First-principles data

| crystal | space group | system | theory | remark | result |
|---|---|---|---|---|---|
| m-ZrO₂ | - | Ta dopant on a Zr site neighboring a Sc dopant on a Zr site, -1 charge state, S = 1/2, symmetry close to C1 | DD-PBE0 on HSE06 geometries | - | combined contribution of all oxygen atoms to the net spin magnetisation 0.24 electrons; combined contribution of all scandium atoms to the net spin magnetisation 0.00 electrons; combined contribution of all tantalum atoms to the net spin magnetisation 0.64 electrons; combined contribution of all zirconium atoms to the net spin magnetisation 0.12 electrons |
| am-In₂O₃ | - | In atom (bonded to 5 O; to 6 O without the defect; 3.66 Å from the defect) at interstitial H (charge -1; as a hydroxyl; nearest metals In at 2.5 Å, In at 2.6 Å, In at 2.8 Å, In at 2.9 Å and In at 3.3 Å) | LAK on r2SCAN geometries | such values missed their lab check, which had only other elements; a learned potential made the glass; it may ionize in a larger cell; metals trap two of the electrons, and in HSE06 such forms are almost never as stable as charge +1; the sign means little, as η is near 1 | indium-115 quadrupolar coupling C_Q 199 MHz |
| amorphous InGaZnO4 of low density (5.53 g/cm³) | - | Zn atom (bonded to 4 O; 3.58 Å from the defect) at two interstitial H from a split H2 (charge 0; as one H on metal and a hydroxyl; the metals nearest to either H are Zn at 1.7 Å, Zn at 1.7 Å, Zn at 2.3 Å, Ga at 2.4 Å and Ga at 2.6 Å) | DFT-r2SCAN | not checked against measurements; a learned potential made the glass; with the core hole its sign may differ | initial-state Zn 1s core-level binding energy shift relative to the Zn average in the defect-free film -0.19 eV; ΔEB(Zn 1s, initial state) with respect to the same site in the defect-free cell 0.22 eV |
| cassiterite (SnO₂) | - | Cr dopant on a Sn site, charge 0, spin 1, about D2h symmetry, nucleus: O with 3 Sn at 2.05 to 2.07 Å, 3.8 Å from the atom with the most spin, mean of 4 alike | DFT-HSE06 | - | ¹⁷O isotropic hyperfine coupling constant -2.14 MHz; anisotropic ¹⁷O hyperfine coupling constant b (A∥ = a + 2b) -0.34 MHz; ¹⁷O quadrupolar coupling constant CQ 6.56 MHz; asymmetry parameter η 0.11; net spin within the atom's Voronoi cell 0.004 electrons; local s-channel spin population (PAW-sphere projection) 0.001 electrons |
| monoclinic HfO₂ | - | Ti dopant on a Hf site neighboring an Al dopant on a Hf site, charge 0, spin 1/2, about C1 symmetry, nucleus: Ti with 7 O at 1.89 to 2.31 Å, part of the defect, 2.24 Å from the atom with the most spin | PBEsol on HSE06 geometries | transition-metal guests' couplings missed their lab check; a lower, rearranged state exists | A_iso(⁴⁷Ti) 2.03 MHz; ⁴⁷Ti anisotropic hyperfine coupling b (A∥ = a + 2b) -0.11 MHz |
| zincblende BN | - | Mn dopant on a B site, charge -1, spin 5/2, about Td symmetry, nucleus: Mn with 4 N at 1.86 Å, part of the defect and with the most spin | r2SCAN on HSE06 geometries | transition-metal guests' couplings missed their lab check; the orbital term is left out, and may be large | ⁵⁵Mn isotropic hyperfine coupling constant -55.2 MHz; ⁵⁵Mn dipolar HFC constant (A∥ − A_iso)/2 0.00 MHz |
| Pt | Fm3̄m, cubic | silicon replacing platinum at the 60-degree (1/2)⟨110⟩ dislocation, b = 1/2⟨110⟩, line direction ⟨110⟩, slip plane (111), defect spacing of 8.3 Å along the line | DFT-PBEsol | - | nearest-neighbor distance of Si in the bulk 2.71 Å; Lowdin charge of Si, bulk -0.21 e |
| Si₂Cl₆ adsorbed on a silicon-terminated Mo₃Si(110) slab precovered with 14.8 fluorine atoms per nm² | - | 1.35 nm² of surface per periodic cell | rev-vdW-DF2 | this method missed its lab check on clean surfaces; the surface itself rearranges; the layer rearranges into a lower form than its reference; may include a further rebuilding of the surface; it binds differently on the clean surface | change in adsorption energy relative to the clean surface (positive = weaker binding) 0.25 eV |
| hydrogenated amorphous silicon carbide (SiC:H) with 42% H (modelled as Si40C44H60) | - | reaction Si-Si + H2S → Si-SH + H-Si of one molecule with one Si-Si bond, at one 2.39 Å bond picked for a low product, with the attacked Si bonded to 2 C and 2 Si, and the leaving Si to 1 H, 2 C and 1 Si at angles of 98°, 116° and 116° to the bond | r2SCAN+rVV10 | this method missed its lab check on reaction energies; the glass is a bond-switching model | G(products) − G(reactants) at 25 °C with each gas at 1 bar 0.56 eV; G(products) − G(reactants) at 400 °C with each gas at 1 bar 1.19 eV; G(products) − G(reactants) at 900 °C with each gas at 1 bar 1.99 eV |
| NH₂/NH-terminated β-Si₃N₄(101̄0) (4.5 NH₂/nm², 4.5 NH/nm²) | - | etch step (*N)3SiF + HF(g) + HF(g) → (*N)2SiF2 + *NH + HF(g) (HF breaking the Si-N back bond, with a second HF as the proton's relay), computational cell spanning 1.32 nm² in the surface plane | RPBE//r2SCAN+rVV10 | not checked against measurements | pre-reaction coadsorption energy of the two molecules (negative values indicate binding) -0.34 eV; ΣE(isolated products) − ΣE(isolated reactants) -0.06 eV; net energy change from separated reactants to separated products at the best site located -0.30 eV |
| MgO | - | Na dopant on a Mg site neighboring a Na dopant on a Mg site, charge 0, spin 1, about D2h symmetry, nucleus: Na with 6 O at 2.20 to 2.30 Å, part of the defect, 2.3 Å from the atom with the most spin, mean of 2 alike | r2SCAN on HSE06 geometries | HSE06, which gave the structure, may spread the hole too far | CQ(²³Na) -2.58 MHz; net spin within the atom's Voronoi cell 0.006 electrons |
| a-In-Ga-O (cation ratio In:Ga = 2:1) | - | O atom (bonded to 4 In; to 5 In without the defect; 2.76 Å from the defect) at an O vacancy holding one H (charge +1; as H on metal; the missing O was bonded to 4 In; nearest metals In at 2.0 Å, In at 2.2 Å, In at 2.3 Å, In at 2.6 Å and In at 3.6 Å) | HSE06 on r2SCAN geometries | such values missed their lab check; a learned potential made the glass | oxygen-17 quadrupolar coupling C_Q -2.31 MHz |
| aqueous cleavage of the Si-O bond of SiF3-OAl(OH)3⁻ (a cluster model of a silicate of Al) by F⁻ | - | plus 3 explicit H2O, etchant conc. 1 M, proceeding associatively | r2SCAN-D4/SMD//B3LYP-D4 | this method missed its lab check; the change with temperature is unreliable; continuum solvation is poor at so high a charge; the metal has fewer neighbors than in many solids, so may react far more easily than its film; the metal may hold too few waters; forms with a further bridge, which can be much lower, were left out | per-bond log10 TST rate (rate in s⁻¹) for 1 M etchant at T = 80 °C 5.7 |
| CuCl(110) surface | - | reaction Cu(NMe3)2* + Cl* → Cu vacancy + CuCl(NMe3)2(g) at a top Cu atom (originally bonded to 3 Cl), simulation cell with a 1.60 nm² cross-section parallel to the surface | rev-vdW-DF2//r2SCAN+rVV10 | not checked against measurements; the whole slab distorted, so it may not be the real surface | energy to desorb the etch product 1.91 eV |
| clean 4H-SiC (112̄0) | - | C atom (bonded to 2 O and C, and to C of the surface) of intact adsorbed acetic acid, adsorbed at an areal density of 0.93/nm² | PBEsol ΔSCF on r2SCAN+rVV10 geometries | not checked against measurements; at best metastable, as a reacted form is lower | C 1s XPS chemical shift referenced to the C atom bonded to C and 2 O in the free AcOH molecule -1.70 eV |
| Ir | Fm-3m | step along [001] on the (110) surface, unreconstructed, one layer high, from the vicinal (320) surface with terraces 6.8 Å wide, for the Ir atom with 9 neighbours within 3.25 Å | DFT-PBEsol | - | outward relaxation perpendicular to the vicinal surface relative to the bulk-terminated position -0.05 Å; mean bond strain with respect to the bulk crystal -0.8 %; centre of gravity of the occupied d states referenced to the Fermi energy -3.20 eV |
| hexagonal La2O3 | P-3m1 | Hf on La's site next to a vacancy of O, charge 0, spin 1/2, on the O site with 4 La at a mean 2.39 Å, about Cs symmetry, nucleus: La with 7 O at 2.36 to 2.70 Å, 3.76 Å from the atom with the most spin | DFT-HSE06 | hardly checked against measurements for such a metal; this charge is never the stable one; the orbital term is left out, and may be large; the isotropic part lacks core polarization | smallest-magnitude principal value of the HFC tensor A(¹³⁹La) 11.9 MHz; lanthanum-139 principal hyperfine constant A2 (second largest in magnitude) 12.6 MHz; largest-magnitude principal value of the ¹³⁹La hyperfine tensor 17.8 MHz |
| Sb₂Te₃ | - | recoil event initiated on the antimony sublattice, tetradymite structure, PKA bonded to 6 Te, 140-atom supercell at 0 K, r2SCAN+rVV10 lattice, recoil along [-0.84 1 -0.16 -0.28], 14° from the nearest bond direction, impact parameter 0.8 Å with the Te atom 3.1 Å ahead | r2SCAN molecular dynamics | - | peak kinetic energy of any non-PKA atom (6.91 eV recoil) 3.6 eV; peak kinetic energy of any non-PKA atom (9.95 eV recoil) 5.6 eV; peak kinetic energy of any non-PKA atom (10.9 eV recoil) 6.2 eV; peak kinetic energy of any non-PKA atom (11.9 eV recoil) 6.9 eV |
| S diffusion along the (11-24)[1-100] symmetric tilt grain boundary in hcp Ru | - | - | DFT-r2SCAN | this method missed its lab check | diffusion activation energy along [11̄00], including any defect formation 2.05 eV; diffusion activation energy along [224̄3̄], including any defect formation 1.96 eV |
| gaseous As(OH)2 | - | name: dihydroxoarsenic | binary-encounter-Bethe (BEB) theory on Hartree-Fock orbitals with an ωB97M-V threshold | this method missed its lab check | total electron-impact ionization cross section at the peak 6.95 Å² |
| a-In-Ga-O (cation ratio In:Ga = 3:1) | - | In atom (bonded to 6 O; 3.94 Å from the defect) at an O vacancy holding one H (charge +1; as H on metal; the missing O was bonded to 2 In and 2 Ga; nearest metals Ga at 1.9 Å, In at 2.3 Å, Ga at 2.4 Å, In at 2.5 Å and Ga at 3.4 Å) | DFT-r2SCAN | such values missed their lab check, which had only other elements; a learned potential made the glass; the structure isn't a minimum in HSE06; includes a lasting rearrangement of the glass | indium-115 quadrupolar coupling C_Q -251 MHz; electric field gradient asymmetry parameter 0.56 |
| reaction Co(acac)3* → Co(acac)2* + acac* on Si-terminated CoSi2(111) precovered with 2.0 acac per nm² | - | 1.49 nm² cell, acac: acetylacetonate | RPBE//rev-vdW-DF2 | the surface itself rearranges; a lower path may have been missed; DFT didn't follow the whole path; the reactant is unbound in this method, so this means little | activation energy from the adsorbed reactant 3.57 eV |
| AlN | - | vacancy on the N sublattice neighboring a Zr dopant on an Al site, charge 0, spin 1, about Cs symmetry, nucleus: Al with 4 N at 1.87 to 1.90 Å, 5.31 Å from the atom with the most spin, mean of 2 alike | DFT-HSE06 | - | ²⁷Al quadrupolar coupling constant 1.87 MHz; asymmetry parameter η 0.26; net spin within the atom's Voronoi cell 0.006 electrons; local s-channel spin population (PAW-sphere projection) 0.001 electrons; site-projected net spin of p character (PAW sphere) 0.003 electrons; atomic d spin population ρd (PAW sphere) 0.001 electrons |
| gas-phase dissociative ionization e⁻ + MoO₂Cl₂(thf) → MoOCl₂(thf) + O⁺ + 2 e⁻ | - | thf: tetrahydrofuran | B2GP-PLYP-D3(BJ)//ωB97X-D3(BJ) | not checked against measurements; a ground state's spin is unsure | reaction threshold energy from thermochemistry at 0 K 19.62 eV |